Calculated properties

When orthorhombic Y5Ni2Te2 (yttrium nickel telluride) (Cmcm) is calculated with r²SCAN+rVV10, the absorption cross section per particle volume (C_abs/V) for a small sphere immersed in water, 400 to 700 nm is 19 μm²/μm³ and the absorption cross section per particle volume (C_abs/V) for a small sphere immersed in water, 700 to 1350 nm is 8.0 μm²/μm³.
When tetragonal Cu2AsTe4 (P-42m) is calculated with r²SCAN+rVV10, the electric field gradient Vzz at Cu is 1.01 ×10²¹ V/m², the Cu quadrupolar asymmetry parameter ηQ is 0.63, the Cu quadrupolar coupling magnitude is 5.36 MHz, the position of the highest-frequency peak in the copper NQR spectrum is 2.85 MHz, the electric field gradient Vzz at As is -2.58 ×10²¹ V/m² and the As quadrupolar asymmetry parameter ηQ is 0.00.
We ran r2SCAN meta-GGA on monoclinic Li4ScOsO6 (lithium scandium osmium oxide) (C2) and found that its max. atomic-sphere spin moment ms is 1.38 μ_B.
We ran r2SCAN meta-GGA on triclinic PtCu4Ag intermetallic (P-1) and found that its total DOS at the Fermi energy calculated with SOC is 0.35 per eV per atom.
When triclinic CuNiF5 (copper nickel fluoride) (P-1) is calculated with r²SCAN+U, the C11 is 163 GPa, the C12 is 19.0 GPa, the C13 is 30.4 GPa, the C22 is 55.3 GPa, the C23 is 40.8 GPa and the C33 is 108 GPa.
When monoclinic RhPdGe2 (rhodium palladium germanide) (P2_1/m) is calculated with r2SCAN meta-GGA, the R(450 nm) is 49 %, the R(550 nm) is 51 %, the R(633 nm) is 50 % and the R(650 nm) is 50 %.
When monoclinic TlCrTiCl6 (thallium chromium titanium chloride) (C2/c) is calculated with r²SCAN+U+rVV10, the magnetic moment at the Cr site is 3.44 μ_B and the magnetic moment at the Ti site is 0.84 μ_B.
We ran r2SCAN meta-GGA on tetragonal V2CrSi (vanadium chromium silicide) (P4_2/mmc) and found that its ΔHf is -0.44 eV/atom.